DFT results

crystal	case	functional	remark	result
amorphous InGaZnO4 of low density (5.24 g/cm³)	O atom (bonded to 1 In, 1 Ga and 1 Zn; 2.56 Å from the defect) at an O vacancy holding one H (charge -1; as H on metal; the missing O was bonded to 1 In, 1 Ga and 1 Zn; nearest metals Zn at 1.5 Å, Ga at 1.9 Å, In at 2.2 Å, Zn at 2.7 Å and In at 3.1 Å)	LAK on r2SCAN geometries	such values missed their lab check; a learned potential made the glass; metals trap two of the electrons, and in HSE06 such forms are almost never as stable as charge +1	quadrupole coupling C_Q of ¹⁷O 4.96 MHz
amorphous mixed oxide of indium, gallium and zinc in the atomic proportions 4:1:1	O atom (bonded to 3 In; 3.41 Å from the defect) at interstitial H (charge -1; as a hydroxyl; nearest metals Ga at 2.4 Å, In at 2.6 Å, In at 2.7 Å, In at 2.8 Å and In at 3.2 Å)	HSE06 on r2SCAN geometries	such values missed their lab check; a learned potential made the glass; metals trap two of the electrons, and in HSE06 such forms are almost never as stable as charge +1; includes a lasting rearrangement of the glass	quadrupole coupling C_Q of ¹⁷O 4.44 MHz
amorphous In-Zn oxide (In:Zn = 1:3)	O atom (neighbours Zn at 1.87 Å (which has 3 O), Zn at 2.00 Å (5 O), Zn at 2.01 Å (4 O), In at 2.26 Å (6 O); 3.16 Å from the defect) at an O vacancy (charge 0; the missing O was bonded to 1 In and 3 Zn; nearest metals Zn at 1.7 Å, Zn at 1.8 Å, In at 2.0 Å, Zn at 2.4 Å and In at 3.3 Å)	HSE06 on r2SCAN geometries	such values missed their lab check; a learned potential made the glass	quadrupole coupling C_Q of ¹⁷O -2.87 MHz; field-gradient asymmetry η 0.37
amorphous mixed oxide of indium, gallium and zinc in the atomic proportions 1:1:4	O atom (bonded to 1 Ga and 3 Zn; 3.57 Å from the defect) at an O vacancy (charge +2; the missing O was bonded to 1 Ga and 3 Zn; nearest metals Zn at 1.8 Å, Zn at 2.3 Å, Zn at 2.3 Å, Ga at 2.3 Å and Ga at 3.2 Å)	HSE06 on r2SCAN geometries	such values missed their lab check; a learned potential made the glass; includes a lasting rearrangement of the glass	quadrupole coupling C_Q of ¹⁷O 1.19 MHz
amorphous mixed oxide of indium, gallium and zinc in the atomic proportions 5:1:6	O atom (bonded to 1 In and 3 Zn; 3.03 Å from the defect) at an O vacancy holding one H (charge -1; as H on metal; the missing O was bonded to 2 In and 2 Zn; nearest metals Zn at 2.0 Å, Zn at 2.1 Å, In at 2.1 Å, In at 2.3 Å and In at 3.7 Å)	HSE06 on r2SCAN geometries	such values missed their lab check; a learned potential made the glass; metals trap two of the electrons, and in HSE06 such forms are almost never as stable as charge +1; includes a lasting rearrangement of the glass	quadrupole coupling C_Q of ¹⁷O 1.70 MHz
amorphous In-Ga-Zn oxide (In:Ga:Zn = 10:1:1)	O atom (bonded to 4 In at 2.15 to 2.26 Å), defect-free, quenched sample 1	HSE06 on r2SCAN geometries	such values missed their lab check; a learned potential made the glass	quadrupole coupling C_Q of ¹⁷O 1.90 MHz
amorphous mixed oxide of indium, gallium and zinc in the atomic proportions 2:1:2	O atom (bonded to 2 Ga and 1 Zn; 3.67 Å from the defect) at an O vacancy (charge 0; the missing O was bonded to 1 In, 1 Ga and 1 Zn; nearest metals Ga at 1.6 Å, Zn at 1.6 Å, In at 2.0 Å, In at 3.5 Å and Ga at 3.6 Å)	LAK on r2SCAN geometries	such values missed their lab check; a learned potential made the glass	quadrupole coupling C_Q of ¹⁷O 4.12 MHz
amorphous mixed oxide of indium, gallium and zinc in the atomic proportions 1:3:6	O atom (bonded to 2 In, 1 Ga and 1 Zn; 2.62 Å from the defect) at interstitial H (charge -1; as a hydroxyl; nearest metals Zn at 2.4 Å, Zn at 2.7 Å, In at 2.7 Å, In at 2.7 Å and In at 2.8 Å)	HSE06 on r2SCAN geometries	such values missed their lab check; a learned potential made the glass; metals trap two of the electrons, and in HSE06 such forms are almost never as stable as charge +1; includes a lasting rearrangement of the glass	quadrupole coupling C_Q of ¹⁷O 1.66 MHz